Computed values

Bi6MoO12 [R-3], temperature: 900, bands: hse06, doping: 19 by r2SCAN's bands fitted to HSE06's (with spin-orbit coupling) -> band gap of the bands used, in HSE06 with spin-orbit coupling, negative for an overlap 2.44 eV
Th2Se5 [Pbcn, No. 60], temperature: 600, bands: hse06, doping: 19 by r2SCAN's bands fitted to HSE06's (with spin-orbit coupling) -> band gap of the bands used, in HSE06 with spin-orbit coupling, negative for an overlap 1.30 eV